CmBr4 in P-1
functional: r²SCAN+rVV10
exfoliation energy normalised by in-plane area: 10.6 meV/Å²
energy of exfoliation: 52 meV atom⁻¹
ionisation energy of the monolayer: 7.53 eV

ordered CoGa0.25Al0.75 in Pmmm, (0 0 1) surface, CoGa termination above CoAl
functional: r2SCAN
WF: 4.95 eV

KSb in P2_1/c, Ge_Sb, site 4e at 0.32 0.6 0.29
functional: HSE06
trap level Et − Ev (+1/0): 0.29 eV
trap depth Ec − Et (+1/0): 0.94 eV
trap level Et − Ev (0/-1): 0.88 eV
trap depth Ec − Et (0/-1): 0.35 eV

Hf2N2S in P-3m1, Al_Hf, in the growth that favours it most
functional: r²SCAN with HSE06 band edges
charge-state 0 formation energy (EF at the VB maximum): 2.64 eV
charge-state -1 formation energy (EF at the VB maximum): 2.65 eV

ordered Sc2Se0.5S2.5 in C2/m, v_S, site 4i at 0.34 0 0.67
functional: HSE06
remark: further charges may be stable
trap level Et − Ev (+2/+1): 0.92 eV
trap depth Ec − Et (+2/+1): 0.07 eV
trap level Et − Ev (+1/0): 0.97 eV
trap depth Ec − Et (+1/0): 0.02 eV

GaSn3Zr5 in P6_3/mcm, (0001) surface, half a plane of Zr2Ga termination above Zr3Sn3
functional: r2SCAN
surface energy σ: 1.70 J/m^2

halite (ClNa), (1 1 0) surface, ClNa termination above ClNa
functional: r2SCAN
vertical relaxation of surface sodium (negative towards the centre of the slab): -0.17 Å
vertical relaxation of surface chlorine (negative towards the centre of the slab): 0.01 Å

SbZr3 in I-4, (1 1 0) surface, Zr termination above Zr and ZrSb
functional: r2SCAN
vertical relaxation of surface zirconium (negative towards the centre of the slab): -0.29 Å

CaO4W in I4_1/a, neutral v_O, O-rich
functional: r2SCAN
energy of formation: 5.76 eV

Cu2HfTe3 in C2/m, H_i
functional: r²SCAN with HSE06 band edges
number of unpaired electrons (q = +1): 0.00
number of unpaired electrons (q = 0): 1
number of unpaired electrons (q = -1): 0.00

C15b LaMgNi4, (1 0 0) surface, half a plane of La termination above 2 Ni
functional: r2SCAN
WF: 2.89 eV

As2CoU in P4/nmm, (1 0 1) surface, As termination above CoAs
functional: r2SCAN
scalar surface stress ½ Tr f (positive if tensile): 1.5 N/m